r2SCAN-D4/SMD//B3LYP-D4 with 12 explicit outer waters run on aqueous deprotonation step [Sn(C₆H₅O₇)(H₂O)]⁻ → [Sn(C₆H₄O₇)(H₂O)]²⁻ + H⁺, ligand, in any protonation state: citrate (remark: the same calculation in ωB97M-V/SMD missed its lab check; the method's mean absolute error on like measurements is 2.6 log units) finished: pKa (25 °C) = 1.7
ωB97M-V/SMD//B3LYP-D4 with no outer waters and a literature proton hydration energy run on reaction [Sc(C₆H₅O₇)(H₂O)₄](aq) ⇌ [Sc(C₆H₅O₇)(OH)(H₂O)₃]⁻(aq) + H⁺(aq), ligand, in any protonation state: citrate (remark: this method missed its lab check; the method's mean absolute error on like measurements is 4.1 log units) finished: pKa (25 °C) = 7.1, Δ_rG° at 25 °C = 40.6 kJ mol⁻¹
PBE0-D3(BJ)/SMD//B3LYP-D4 with no outer waters and a literature proton hydration energy run on reaction [ScCl₂(H₂O)₅]⁺ ⇌ [ScCl₂(OH)(H₂O)₃] + H₂O + H⁺ in aqueous solution (remark: the same calculation in ωB97M-V/SMD missed its lab check; the method's mean absolute error on like measurements is 4.1 log units) finished: pKa (25 °C) = 0.6
ωB97M-V/SMD//B3LYP-D4 with no outer waters and a literature proton hydration energy run on reaction of [B(C₂H₃O₂)(OH)₂] with H₂O in water to give [B(C₂H₃O₂)(OH)₃]⁻ and H⁺, ligand, in any protonation state: acetate (remark: this method missed its lab check; the method's mean absolute error on like measurements is 4.1 log units) finished: pKa (25 °C) = 4.2, Δ_rG° at 25 °C = 23.8 kJ mol⁻¹
LC-ωPBE-D3(BJ)/SMD//B3LYP-D4 with no outer waters and a literature proton hydration energy run on acid dissociation equilibrium [Ga(C₂H₃N₃)₂(H₂O)₄]³⁺ ⇌ [Ga(C₂H₃N₃)₂(OH)(H₂O)₃]²⁺ + H⁺ in water, ligand, in any protonation state: 1,2,4-triazole (remark: the same calculation in ωB97M-V/SMD missed its lab check; the method's mean absolute error on like measurements is 4.1 log units) finished: pKa (25 °C) = -0.1
r2SCAN-D4/SMD//B3LYP-D4 with 12 explicit outer waters run on aqueous deprotonation step [Ta(HPO₄)(OH)₄(H₂O)]⁻ → [TaO(HPO₄)(OH)₃(H₂O)]²⁻ + H⁺, ligand, in any protonation state: phosphate (remark: the same calculation in ωB97M-V/SMD missed its lab check; the method's mean absolute error on like measurements is 2.6 log units) finished: pKa (25 °C) = 1.5
LC-ωPBE-D3(BJ)/SMD//B3LYP-D4 with no outer waters and a literature proton hydration energy run on reaction [Ag(C₂H₈N₂)(H₂O)₂]⁺ ⇌ [Ag(C₂H₈N₂)(OH)] + H₂O + H⁺ in aqueous solution, ligand, in any protonation state: ethylenediamine (remark: the same calculation in ωB97M-V/SMD missed its lab check; the method's mean absolute error on like measurements is 4.1 log units) finished: pKa (25 °C) = 13.7
ωB97M-V/C-PCM//B3LYP-D4 with no outer waters and a literature proton hydration energy run on aqueous-phase deprotonation reaction [Cr(C₆H₅O₂)(H₂O)₄]²⁺ → [Cr(C₆H₄O₂)(H₂O)₄]⁺ + H⁺, ligand, in any protonation state: catecholate (remark: the same calculation in ωB97M-V/SMD missed its lab check) finished: pKa (25 °C) = -10.9
r2SCAN-D4/SMD//B3LYP-D4 with 12 explicit outer waters run on the aqueous equilibrium [Mg(C3H3O4)(H2O)4]⁺ ⇌ [Mg(C3H2O4)(H2O)4] + H⁺, ligand, in any protonation state: malonate (remark: the same calculation in ωB97M-V/SMD missed its lab check; the method's mean absolute error on like measurements is 2.6 log units) finished: pKa (25 °C) = 5.2
LC-ωPBE-D3(BJ)/SMD//B3LYP-D4 with no outer waters and a literature proton hydration energy run on the aqueous equilibrium [Zr(C3H2O4)2(H2O)4] ⇌ [Zr(C3H2O4)2(OH)(H2O)2]⁻ + H2O + H⁺, ligand, in any protonation state: malonate (remark: the same calculation in ωB97M-V/SMD missed its lab check; the method's mean absolute error on like measurements is 4.1 log units) finished: pKa (25 °C) = -0.6
LC-ωPBE-D3(BJ)/SMD//B3LYP-D4 with no outer waters and a literature proton hydration energy run on the aqueous equilibrium [Mg(C2H6O7P2)(H2O)4] ⇌ [Mg(C2H5O7P2)(H2O)4]⁻ + H⁺, ligand, in any protonation state: 1-hydroxyethane-1,1-diphosphonate (remark: the same calculation in ωB97M-V/SMD missed its lab check; the method's mean absolute error on like measurements is 4.1 log units) finished: pKa (25 °C) = 7.9
ωB97M-V/SMD//B3LYP-D4 with 12 explicit outer waters run on dissociation of [Cd(C₅H₇O₂)(H₂O)₄]⁺ into [Cd(C₅H₇O₂)(OH)(H₂O)₃] and H⁺ in aqueous solution, ligand, in any protonation state: acetylacetonate (remark: this method missed its lab check; the method's mean absolute error on like measurements is 1.6 log units) finished: pKa (25 °C) = 10.3, Δ_rG° at 25 °C = 58.9 kJ mol⁻¹
LC-ωPBE-D3(BJ)/SMD//B3LYP-D4 with no outer waters and a literature proton hydration energy run on protolytic equilibrium [Ti(C₂O₄)₂(H₂O)₃] ⇌ H⁺ + [Ti(C₂O₄)₂(OH)(H₂O)]⁻ + H₂O in aqueous medium, ligand, in any protonation state: oxalate (remark: the same calculation in ωB97M-V/SMD missed its lab check; the method's mean absolute error on like measurements is 4.1 log units) finished: pKa (25 °C) = -10.3
r2SCAN-D4/SMD//B3LYP-D4 with 12 explicit outer waters run on the aqueous equilibrium [Ru(C2H3O2)(H2O)5]⁺ ⇌ [Ru(C2H3O2)(OH)(H2O)4] + H⁺, ligand, in any protonation state: acetate (remark: the same calculation in ωB97M-V/SMD missed its lab check; the method's mean absolute error on like measurements is 2.6 log units) finished: pKa (25 °C) = 7.4
ωB97M-V/C-PCM//B3LYP-D4 with no outer waters and a literature proton hydration energy run on reaction of [Hg(C₂H₅NO₂)(OH)]⁺ with H₂O in water to give [Hg(C₂H₄NO₂)(OH)(H₂O)] and H⁺, ligand, in any protonation state: glycinate (remark: the same calculation in ωB97M-V/SMD missed its lab check) finished: pKa (25 °C) = -1.0
PBE0-D3(BJ)/SMD//B3LYP-D4 with no outer waters and a literature proton hydration energy run on reaction [CeF₃(H₂O)₅]⁺ ⇌ [CeF₃(OH)(H₂O)₃] + H₂O + H⁺ in aqueous solution (remark: the same calculation in ωB97M-V/SMD missed its lab check; the method's mean absolute error on like measurements is 4.1 log units) finished: pKa (25 °C) = 3.4